Simulation summary

## amorphous InGaZnO4 (cooled at 3 K/ps), Zn atom (neighbours O at 1.93, 1.97, 2.09 and 2.19 Å; H at 1.82 Å; nearest metal In at 2.95 Å; 1.82 Å from the defect) at interstitial H (charge -1; as H on metal; nearest metals Zn at 1.8 Å, In at 2.0 Å, In at 2.4 Å, Ga at 2.7 Å and Ga at 2.7 Å)
HSE06 ΔSCF on r²SCAN geometries results
remark: not checked against measurements; a learned potential made the glass; usually not the lowest form at this charge; without the cell's charged background, about 0.2 eV higher per unit of positive charge
Zn 2p binding energy relative to the average for zinc in the defect-free film: -0.29 eV